DFT results

We ran ωB97M-V/SMD//B3LYP-D4 on aqueous Al-O scission with HCl as the etching species (AlF₂(H₂O)-OAl(OH)₂(H₂O) cluster for Al₂O₃) (3 additional explicit water molecules, 1 M preassociated etchant, incoming ligand binds to the metal first) (remark: this method missed its lab check; the metal has fewer neighbors than in many solids, so may react far more easily than its film; the metal may hold too few waters; ωB97M-V's barriers on metals are below measured ones; forms with a further bridge, which can be much lower, were left out) and found that its free energy of activation ΔG_act (25 °C, max. rise from reactants or any prior minimum) is 62.3 kJ/mol and its log10 k (Eyring, per bond, k in s⁻¹, 25 °C, 1 M preassociated etchant) is 1.9.

We ran harmonic transition-state theory on optB88-vdW//rev-vdW-DF2 on the reaction SiClN(CH3)2* → SiN(CH3)2* + Cl* on Co/Si-terminated CoSi2(110) (remark: the same calculation in rev-vdW-DF2 missed its lab check on barriers) and found that its log10(k_f/s⁻¹) at 200 °C is 10.2, its log10(k_f/s⁻¹) at 300 °C is 10.9, its log10(k_f/s⁻¹) at 400 °C is 11.4 and its log10(k_rev/s⁻¹) at 300 °C, per site at unit coverages is 7.3.

When the 6-cation-layer free-standing (0001) slab of hexagonal wurtzite GaN (P63mc) (2×2 in-plane supercell, A = 35 Å², 1 OH⁻ added to the positive termination and an equal number of H⁺ to the negative one) is calculated with r²SCAN on r²SCAN+rVV10 geometries (remark: not checked against measurements; unsure, as the film's gap is nearly or fully closed in r2SCAN+rVV10; without spin, though a triplet is lower in r2SCAN+rVV10; it may have no barrier to the lower form; sensitive to the arrangement of H; only metastable), the electron potential energy in vacuum outside the positive polar surface minus that outside the negative one is -2.36 eV.

When Si(CH₃)₂(CHCH₂)* → Si(CH₃)(CHCH₂)* + CH₃* on the Al/Cu-terminated θ-CuAl₂(101) surface is calculated with harmonic transition-state theory on rev-vdW-DF2 (remark: this method missed its lab check on barriers), the log10(k_f/s⁻¹) at 200 °C is 3.5, the log10(k_f/s⁻¹) at 300 °C is 5.1 and the log10(k_f/s⁻¹) at 400 °C is 6.3.

We ran rev-vdW-DF2 on AlH₃(N(CH₃)₃) on NiAl(110) (Al/Ni termination) pre-covered by 2.1 PF₃ per nm² (cell cross-section 0.94 nm^2) (remark: this method missed its lab check on clean surfaces) and found that its adsorbate binding energy (negative = attractive) is -2.12 eV and its E_ads − E_ads(clean surface), positive if weaker is -0.18 eV.

We ran HSE06-D3(BJ)//r²SCAN+rVV10 on the reaction La* + 3 Cl* + 3 HCOOH(g) → La vacancy + La(HCOO)3(g) + 3 HCl(g) at a top La atom (originally bonded to 8 Cl) on LaCl₃ (101̄0) (1.96 nm^2 surface supercell) (remark: r2SCAN+rVV10 missed its lab check on which materials etch) and found that its energy of the overall reaction per atom removed is 4.88 eV.

We ran RPBE on carbon diffusion along the CSL heterointerface of Cu(111) and β-phase Si₃N₄(0001) (9:1 supercell match, relative rotation 0°, with the strain (-0.3% and -0.3%) applied to Si₃N₄) (remark: the same calculation in r2SCAN missed its lab check; an idealized interface) and found that its segregation energy relative to the most stable site in bulk Cu (negative = favourable) is -0.98 eV.

We ran r²SCAN-D4/SMD//B3LYP-D4 on the aqueous cleavage of the Ta-O bond of TaO(OH)2-OTaO(OH)2 (a cluster model of Ta2O5) by H3PO4 (6 further explicit waters, etchant at 1 mol/L, a path on which the metal first binds the new group) (remark: this method missed its lab check; includes the metal's uptake of water; the metal may hold too few waters; forms with a further bridge, which can be much lower, were left out) and found that its Gibbs free energy of association of the separated reactants into the reactant complex at 25 °C is -116.9 kJ/mol, its G(TS1) − G(separated reactants) for Ta–O formation at 25 °C is -76.8 kJ/mol, its ΔG of the first intermediate (bond unbroken, new non-aqua ligand on the metal) vs. separated reactants at 25 °C is -137.2 kJ/mol, its relative Gibbs energy ΔG of INT2 (bond uncleaved, incoming non-water group bound to the metal, 25 °C, separated reactants as zero) is -104.6 kJ/mol, its Gibbs free energy of the third intermediate (bond intact, new non-water ligand on the metal) relative to the separated reactants at 25 °C is -85.1 kJ/mol and its Gibbs free energy of the fourth transition state (Ta-O bond cleavage) relative to the separated reactants at 25 °C is -72.8 kJ/mol.